DFT results

compound, symmetry, system, method, remark, result, measured
antiperovskite Sc₃SnC, -, at the lattice parameters of Sc₃AlC, PBEsol, -, Poisson's ratio from the Hill-averaged bulk and shear moduli 0.187; polycrystalline P-wave velocity 6.865 km/s; vt (polycrystal) 4.259 km/s; Debye temperature ΘD from the average sound velocity 534.7 K, -
Ni₃Cu₃Sn₂, "Amm2, no. 38", -, vdW-DF-cx, -, formation energy per atom -0.1 eV per atom, -
PtPdSi₂, "Pmn2₁, no. 31", -, PET-OMat-S (machine-learned potential), -, formation energy per atom -0.6 eV per atom, -
Mg₂SnSiAs₄, "C2, no. 5", -, MACE-MPA-0 (machine-learned potential), -, bulk modulus B 61 GPa, -
MnS, "Cmc2₁, no. 36", -, PBEsol, -, ρ 3.715 g/cm^3; average nearest-neighbour interatomic distance 2.319 Å; cell length a 3.823 Å; cell parameter along the b axis 6.418 Å; c 6.339 Å; avg. NN distance at the S site (4 neighbors) 2.330 Å, "MnS (alabandite, Fm-3m): density 4.055 g/cm³ (at STP)"
AuCoPO₄, "Cmcm, no. 63", -, PBE+U, -, largest local magnetic moment (spin contribution) 2.760 μB, -
ScB₃N₄, "Imm2, no. 44", -, vdW-DF-C09, -, "near-Fermi-level density of states (DOS, window half-width ≈ 0.2 eV) 0.173 states/eV per atom", -
Pt₃Cd₃In₂, "Pmm2, no. 25", -, PBE, -, formation energy per atom -0.2 eV per atom, -
ZrWSiN, "R3m, no. 160", pressure: 20 GPa, PET-MAD-S 1.6 (machine-learned potential), doubtful: it relaxed to a cell whose proportions differ from the given one's by over 8%, volume per atom 13 Å³ per atom, -
NaPF₄, "R3̄m, no. 166", -, LDA, without LO-TO splitting, maximum zone-center phonon frequency (no LO-TO splitting) 459 1/cm, -
MnFePtNi9, Amm2, +3% uniaxial strain along [100], PBEsol, -, cell length a 3.631 Å; cell parameter along the b axis 4.958 Å; c 14.87 Å; ρ 10.35 g/cm^3; average nearest-neighbour interatomic distance 2.435 Å; smallest first-neighbour distance of nickel 2.410 Å, -
Al4S3Se3, P2/m, +1.5% uniaxial strain along [100], PBE+D3(BJ), -, cell length a 6.251 Å; cell parameter along the b axis 3.542 Å; c 8.989 Å; ρ 3.680 g/cm^3; average nearest-neighbour interatomic distance 2.405 Å; smallest first-neighbour distance of selenium 2.436 Å, -
NbPtS4, P2/m, -, PBE+D3(BJ), -, avg. NN distance at the Nb site (6 neighbors) 2.470 Å, -
HfGeO4, Cmmm, on the lattice of HfSnO4, PBE, -, average nearest-neighbour interatomic distance 2.059 Å; avg. NN distance at the Ge site (6 neighbors) 2.048 Å, -
RbGdZnF₆, "P2₁/m, no. 11", -, PBE+U, -, formation energy per atom -3.5 eV per atom, -
BaZrS₂, "R3̄m, no. 166", -, SevenNet-l3i5 (machine-learned potential), -, volume per atom 24 Å³ per atom, -
CaCl2-type CaBr₂, -, -2.4% (100) biaxial strain, vdW-DF-cx, without LO-TO splitting, maximum zone-center phonon frequency (no LO-TO splitting) 230 1/cm, -
WMo3O12, Pm, -1.2% uniaxial strain along [100], rev-vdW-DF2, -, cell length a 3.822 Å; cell parameter along the b axis 3.731 Å; c 14.25 Å; ρ 5.423 g/cm^3; average nearest-neighbour interatomic distance 1.780 Å; smallest first-neighbour distance of tungsten 1.710 Å, -
In₄GaAlN₆, "P3m1, no. 156", -, PBEsol, -, volume per atom 14 Å³ per atom, -
Hf₃NbO₈, "I4̄2m, no. 121", uniaxial strain ε = -1% along [001], MACE-MPA-0 (machine-learned potential), -, volume per atom 11 Å³ per atom, -
Cs₄CdPb₃Br₁₂, "Im3̄m, no. 229", +1.2% (001) biaxial strain, PBEsol, doubtful, directionally averaged hole effective mass (harmonic mean) 0.298 m_e, -
SnC, "P6̄m2, no. 187", -, MACE-MPA-0 (machine-learned potential), -, volume per atom 14 Å³ per atom, -
Ga₃PAs₂, "P3m1, no. 156", -, LDA, -, elastic tensor component C33 162.9 GPa; elastic tensor component C44 43.16 GPa; Poisson's ratio from the Hill-averaged bulk and shear moduli 0.245; empirically predicted hardness HV 7.360 GPa; polycrystalline P-wave velocity 5.330 km/s; vt (polycrystal) 3.099 km/s, -
H₂TeO₄, "P2₁2₁2₁, no. 19", -2.25% (001) biaxial strain, r2SCAN+D3(BJ), -, longest H–X distance (X = first-shell neighbor) 1.009 Å; out-of-plane strain normal to (001) 2.348 %, -
CrTiCN, "Cm, no. 8", +1% (001) biaxial strain, PBEsol, -, longest Cr–X distance (X = first-shell neighbor) 2.110 Å; out-of-plane strain normal to (001) -0.565 %, -
α-NiS, -, uniaxial strain ε = -1.5% along [11̄00], LDA, -, "near-Fermi-level density of states (DOS, window half-width ≈ 0.2 eV) 0.594 states/eV per atom; Fermi-surface average of vF 3.545 10⁵ m/s; E_strained − E_unstrained 0.797 meV/atom; uniaxial stress (+ tensile, − compressive) -1.521 GPa", -
HfZrO₄, "Pc, no. 7", -, PBEsol, -, theoretical E_gap 3.8 eV, -
CaTiO₃, "P4mm, no. 99", at the lattice parameters of PbTiO₃, PBE0, -, theoretical smallest direct gap 5.232 eV, "unstrained CaTiO3 (orthorhombic perovskite, Pnma): smallest direct gap 3.5 eV (Gamma-Gamma, approximate)"
YScGa2N4, P2/m, -, LDA, -, GH 82.89 GPa; Young's modulus (Voigt–Reuss–Hill average) 220.4 GPa, -
Ti₂SiO₆, "C2, no. 5", uniaxial strain ε = -1% along [001], PBE, doubtful, average electron effective mass 1.79 m_e, -
MgCdZn₂O₄, "Pm, no. 6", -, r2SCAN, -, volume per atom 13 Å³ per atom, -
EuCrSi₃, "P6₃mc, no. 186", -, PBE+U, -, formation energy per atom -0.3 eV per atom, -